Simulation summary

orthorhombic FeSe2(010) deposited on SiO2(100) [I-42d] by r2SCAN+rVV10 -> smallest cross-interface atomic separation 1.89 Å
B1 ErAs(100) deposited on tetragonal Ba3TiS5(001) by r2SCAN+rVV10 -> smallest cross-interface atomic separation 2.55 Å, interface dipole potential 0.347 eV
δ-TaNi3(010) deposited on cubic MnO(100) by r2SCAN+rVV10 -> smallest cross-interface atomic separation 2.06 Å, interface dipole potential 1.03 eV
B2 SmRh(100) deposited on cubic KBr(100) by r2SCAN+rVV10 -> smallest cross-interface atomic separation 2.61 Å, interface dipole potential 1.84 eV
hexagonal PdTe(10-11) deposited on hexagonal CdSe(10-10) by r2SCAN+rVV10 -> smallest cross-interface atomic separation 2.57 Å, interface dipole potential -0.163 eV
tetragonal Mo2B(101) deposited on tetragonal Bi2O2Te(112) by r2SCAN+rVV10 -> smallest cross-interface atomic separation 1.93 Å, interface dipole potential -0.00168 eV
I4/mmm XeF2(101) on P3221 SiO2(10-10) by r2SCAN+rVV10 -> smallest cross-interface atomic separation 1.58 Å
hexagonal LaCu2(10-11) deposited on cubic BAs(110) by r2SCAN+rVV10 -> smallest cross-interface atomic separation 2.10 Å, interface dipole potential -1.79 eV